{"formula": "V7Ru6B8", "sg": "P6/m", "xc": "r²SCAN", "permittivity at 633 nm (ε1)": 6.9, "permittivity at 633 nm (ε2)": 35}
{"formula": "HgTaS2", "sg": "R-3m", "xc": "r2SCAN+rVV10", "permittivity at 633 nm (ε1)": -1.1, "permittivity at 633 nm (ε2)": 13}
{"formula": "LaCu9Zn2", "sg": "I41/amd", "xc": "r²SCAN", "permittivity at 633 nm (ε1)": -13, "permittivity at 633 nm (ε2)": 8.7}
{"formula": "Yb2In", "sg": "Pnma", "xc": "r²SCAN", "permittivity at 633 nm (ε1)": -4.6, "permittivity at 633 nm (ε2)": 19}
{"formula": "SrIr2Ga9", "sg": "P6/mmm", "xc": "r²SCAN", "permittivity at 633 nm (ε1)": 12, "permittivity at 633 nm (ε2)": 39}
{"formula": "Hf6PtAs2", "sg": "P-62m", "xc": "r²SCAN", "permittivity at 633 nm (ε1)": 0.51, "permittivity at 633 nm (ε2)": 27}
{"formula": "Rh2Pt2Cu", "sg": "C2/m", "xc": "r²SCAN", "permittivity at 633 nm (ε1)": -28, "permittivity at 633 nm (ε2)": 30}
{"formula": "Hf2C", "sg": "P-3m1", "xc": "r²SCAN", "permittivity at 633 nm (ε1)": 2.4, "permittivity at 633 nm (ε2)": 12}
{"formula": "NbMo2Cr", "sg": "F-43m", "xc": "r²SCAN", "permittivity at 633 nm (ε1)": -3.8, "permittivity at 633 nm (ε2)": 33}
{"formula": "Ba2Pt4ZnGe3", "sg": "P-4m2", "xc": "r²SCAN", "permittivity at 633 nm (ε1)": -2.9, "permittivity at 633 nm (ε2)": 13}
{"formula": "CrNi6Ga", "sg": "P4/mmm", "xc": "r²SCAN", "permittivity at 633 nm (ε1)": -15, "permittivity at 633 nm (ε2)": 33}
{"formula": "TiNiB4", "sg": "P6/mmm", "xc": "r²SCAN", "permittivity at 633 nm (ε1)": 1.5, "permittivity at 633 nm (ε2)": 18}
{"formula": "Cu3MgFe2O8", "sg": "R-3m", "xc": "r2SCAN+U", "permittivity at 633 nm (ε1)": 6.5, "permittivity at 633 nm (ε2)": 2.7}
{"formula": "Mg2NiZn3", "sg": "R-3m", "xc": "r²SCAN", "permittivity at 633 nm (ε1)": -5.2, "permittivity at 633 nm (ε2)": 25}
{"formula": "BaAg10Zn2", "sg": "Fmmm", "xc": "r²SCAN", "permittivity at 633 nm (ε1)": -18, "permittivity at 633 nm (ε2)": 10}
{"formula": "Y4PdPt3", "sg": "Pm", "xc": "r²SCAN", "permittivity at 633 nm (ε1)": 0.99, "permittivity at 633 nm (ε2)": 13}